Calculated properties

Within r²SCAN+U and HSE06, Ni2(O3)(SO4) (Pmn21, orthorhombic) is found to have an electronic permittivity of 3.43, an ionic permittivity of 4.17, a refractive index of 1.85, a birefringence of 0.143, a reflectance below the gap of 0.089 and an electronic polarisability of 11.1 Å³ per formula unit.
Mn2(PO4)(P2O7) (P-1) was studied in r²SCAN+U and HSE06, where its electronic permittivity equals 3.65, its ionic permittivity equals 4.36, its refractive index equals 1.91, its birefringence equals 0.204, its reflectance below the gap equals 0.098 and its electronic polarisability equals 21.4 Å³ per formula unit.
Within hybrid DFT (HSE06), CsYCdSe3 (cesium yttrium cadmium selenide) (Cmcm, orthorhombic) is found to have an electronic permittivity of 4.96, a refractive index of 2.23, a birefringence of 0.300, a reflectance below the gap of 0.144 and an electronic polarisability of 25.3 Å³ per formula unit.
Ca2BN2F (Pnma, orthorhombic) was studied in hybrid DFT (HSE06), where its electronic permittivity equals 3.32, its refractive index equals 1.82, its birefringence equals 0.157, its reflectance below the gap equals 0.085 and its electronic polarisability equals 8.64 Å³ per formula unit.
BaSrCu2Se2F2 (P4mm, tetragonal) was studied in DFT (r2SCAN), where its electronic permittivity equals 5.42, its ionic permittivity equals 7.29, its refractive index equals 2.33, its birefringence equals 0.396, its reflectance below the gap equals 0.159 and its electronic polarisability equals 21.9 Å³ per formula unit.
Within hybrid DFT (HSE06), Tb2Sn2O7 (Fd-3m) is found to have an electronic permittivity of 3.87, a refractive index of 1.97, a birefringence of 0.000, a reflectance below the gap of 0.106 and an electronic polarisability of 16.5 Å³ per formula unit.
Within r²SCAN+U and HSE06, Ca5Co2Sc2O12 (C2) is found to have an electronic permittivity of 4.31, an ionic permittivity of 9.31, a refractive index of 2.08, a birefringence of 0.275, a reflectance below the gap of 0.122 and an electronic polarisability of 32.0 Å³ per formula unit.
C12H12DyNaO12 (C2221, orthorhombic) was studied in r²SCAN and r²SCAN+rVV10, where its electronic permittivity equals 2.61, its refractive index equals 1.61, its birefringence equals 0.192, its reflectance below the gap equals 0.055 and its electronic polarisability equals 31.6 Å³ per formula unit.